{"compound": "TlGaPAs", "space_group": "R3m", "system": "(11-20) surface, 4.1 Å film", "method": "hybrid DFT (HSE06)", "theoretical smallest direct gap [eV]": 2.117}